Calculated properties

Ti2AgAl3 in R-3m, neutral Ag vacancy, 24-atom cell
functional: MS-PBEl
D(E) averaged from about 0.4 eV below to about 0.4 eV above E<sub>F</sub>: 0.544 states/eV per atom
spin polarization around the Fermi energy: -28.69 %

SrMg<sub>4</sub>AgZn<sub>2</sub> in R-3m, Cd at the Ag position, with 14.3% cadmium
functional: r²SCAN+SOC
D(E) averaged from about 0.4 eV below to about 0.4 eV above E<sub>F</sub>: 0.410 states/eV per atom

Nb<sub>4</sub>Mo<sub>3</sub>Rh in Pmmm
functional: OFR2
D(E) averaged from about 0.4 eV below to about 0.4 eV above E<sub>F</sub>: 0.679 states/eV per atom

WAl3 in Pmm2
functional: OFR2
D(E) averaged from about 0.4 eV below to about 0.4 eV above E<sub>F</sub>: 0.336 states/eV per atom

Nb3Ge2 in P4/mbm, neutral Nb vacancy (4-fold site), 30-atom cell
functional: r²SCAN+rVV10
D(E) averaged from about 0.4 eV below to about 0.4 eV above E<sub>F</sub>: 0.463 states/eV per atom

Ge<sub>6</sub>SiC in R3m, neutral Ge vacancy (site 1 of 6), 32-atom supercell
functional: SOGGA11
D(E) averaged from about 0.4 eV below to about 0.4 eV above E<sub>F</sub>: 0.222 states/eV per atom

YZr<sub>3</sub>N<sub>4</sub> in Pm-3m
functional: r2SCAN meta-GGA
D(E) averaged from about 0.4 eV below to about 0.4 eV above E<sub>F</sub>: 0.287 states/eV per atom

Mo<sub>4</sub>CP in I422
functional: AM05
D(E) averaged from about 0.4 eV below to about 0.4 eV above E<sub>F</sub>: 0.685 states/eV per atom

Ca<sub>2</sub>Zn<sub>2</sub>In in P4/mbm, Ag at the In position, 1-in-6 replacement
functional: r²SCAN+SOC
D(E) averaged from about 0.4 eV below to about 0.4 eV above E<sub>F</sub>: 0.556 states/eV per atom

Y<sub>5</sub>ScGa<sub>2</sub>O<sub>2</sub> in Amm2
functional: HSEsol+SOC
D(E) averaged from about 0.4 eV below to about 0.4 eV above E<sub>F</sub>: 0.541 states/eV per atom

MgPtAl<sub>5</sub> in P4/mmm
functional: r2SCAN meta-GGA
D(E) averaged from about 0.4 eV below to about 0.4 eV above E<sub>F</sub>: 0.311 states/eV per atom

C15 TaV<sub>2</sub>, Mg at the vanadium position, 1-in-16 replacement
functional: AM05
D(E) averaged from about 0.4 eV below to about 0.4 eV above E<sub>F</sub>: 1.141 states/eV per atom